First-principles data

Formula	Symmetry	System	Method	Remark	Result
CdHg3Zn2S6	P3m1	-	mBEEF	doubtful: it includes the strain energy of another functional's geometry	ΔEf -0.47 eV per atom
orthorhombic Sc2SbBi(100) surface	No. 57	8.3 Å thin film	N12	doubtful: it includes the strain energy of another functional's geometry	surface energy per unit area 0.84 J/m²
super-Cmcm indium monoantimonide	-	indium-site tellurium (Te_In) (site 2 of 2), site fraction 1/12	HSE06	-	DOS near EF (about ±0.4 eV) 0.341 states/eV per atom
orthorhombic Y2AgNi3Ge4	No. 21	yttrium-site hafnium (Hf_Y), site fraction 1/6	PBEsol	-	substitution energy E_sub 1.45 eV
trigonal NiSiP2(11-20) surface	No. 156	8.6 Å thin film	r2SCAN	-	mean nearest-neighbor separation 2.191 Å; film thickness t from the outermost nuclear positions 6.947 Å; minimum nearest-neighbour distance 2.122 Å
tetragonal TaPd2Cu	No. 139	-	EAM (force field)	doubtful: it relaxed to a cell whose proportions differ from the given one's by over 8%	lowest optical phonon frequency at Γ (imaginary shown as negative) 110.0 1/cm
monoclinic Al2S3 (dialuminum trisulfide)	No. 12	neutral vacant aluminum site (Va_Al) (6-fold site), periodic cell with 60 atoms	r2SCAN	-	mean radial displacement of the defect's first coordination shell (positive outward) 0.058 Å; maximum change in position of a host atom 0.126 Å
tetragonal ordered CdSe0.5Te0.5(110) surface	No. 122	8.9 Å thin film	LDA	-	calculated smallest valence-to-conduction band gap at the same k-point 1.200 eV
trigonal Ti2W4CN5	No. 156	carbon-site chlorine (Cl_C), site fraction 1/4	r2SCAN	doubtful: the cell may not be fully relaxed	DOS near EF (about ±0.4 eV) 0.338 states/eV per atom
orthorhombic Pt8In2P	No. 65	indium-site germanium (Ge_In), site fraction 1/6	r2SCAN	-	a 5.590 Å; cell parameter along the b axis 5.601 Å; c lattice constant 11.12 Å; ⟨dNN⟩ (dopant site, 12-fold coordination) 2.828 Å; relative variation of the volume per atom -0.572 %
tetragonal BaSr2Sc2O6(101) surface	No. 139	4.0 Å thin film	HSE06	-	electron affinity (EA) 1.37 eV
SrPtZn	Pnma	-	HSE03+SOC	-	calculated electronic band gap 0.00 eV